α-quartz SiO2(10-10) surface with vicinal silanols at 7.6 per square nanometre, surface O atom (bonded to H and Si, and to Al of the adsorbate; donating an H bond to O; level with the adsorbate-free surface's top heavy atom) beside intact adsorbed AlMe3, at a coverage of 0.76/nm² by r²SCAN+rVV10 -> O–H bond length 1.01 Å, O–Si bond length 1.64 Å, bond length between surface O and adsorbate Al 1.97 Å, H···O hydrogen-bond length (as donor) 1.56 Å
(0001) face of wurtzite-structure ZnO after hydroxylation, carrying 5.6 OH bridges per nm², surface O atom (bonded to H and Zn, and to B of the adsorbate; donating an H bond to O; 0.6 Å above the adsorbate-free surface's top heavy atom) beside reacted B2H6 (rearranged), at a coverage of 0.92/nm² by r²SCAN+rVV10 (remark: the slab has an unscreened polarization field; other products may be lower) -> O–H bond length 1.07 Å, O–Zn bond length 2.00 Å, bond length between surface O and adsorbate B 1.42 Å, H···O hydrogen-bond length (as donor) 1.42 Å
hydroxylated β-Ga2O3(010) at a terminal OH coverage of 5.8 nm⁻² and a bridging OH coverage of 5.8 nm⁻², O atom (in C2H6GaO; bonded to H and Ga, and to Ga of the surface; accepting an H bond from O) of the adsorbed product of the step O-GaEt2* + H2O → O-GaEt(OH)* + C2H6 (earlier: GaEt3 binds at O-H and loses Et as C2H6), at a coverage of 0.73/nm² by r²SCAN+rVV10 (remark: the product may have lower forms) -> O–H bond length 0.96 Å, O–Ga bond length 1.92 Å, length of the O-Ga bond to the substrate 2.09 Å, H···A distance as acceptor A in O–H···A 1.83 Å, Δz above the uppermost heavy atom of the adsorbate-free surface -0.4 Å
OH-terminated m-ZrO2(-111) (4.5 bridging OH nm⁻²), surface O atom (bonded to H and Zr, and to Zr of the adsorbate; 0.4 Å above the adsorbate-free surface's top heavy atom) beside intact adsorbed ZrCp(NMe2)3, at a coverage of 0.75/nm² by r²SCAN+rVV10 (remark: partly dissociated, with a bond stretched by over 18%; a bond of the surface opens) -> O–H bond length 0.98 Å, O–Zr bond length 2.11 Å, bond length between surface O and adsorbate Zr 2.11 Å
bare (110) surface of rutile TiO2, surface O atom (bonded to H and 2 Ti; level with the adsorbate-free surface's top heavy atom) beside reacted hexafluoroacetylacetone (enol) (split into C5HF6O2 (on Ti) and H (on O)), at a coverage of 0.87/nm² by r²SCAN+rVV10 (remark: other products may be lower) -> O–H bond length 0.96 Å, smallest bonded O–Ti distance 2.01 Å, maximum O–Ti bond length 2.02 Å
bare bixbyite Y2O3(111), surface O atom (bonded to H and 3 Y; 0.2 Å above the adsorbate-free surface's top heavy atom) beside reacted HCOOH (split into CHO2 (on Y) and H (on O)), coverage 0.52 per nm² by r²SCAN+rVV10 (remark: other products may be lower) -> O–H bond length 0.96 Å, smallest bonded O–Y distance 2.41 Å, maximum O–Y bond length 2.43 Å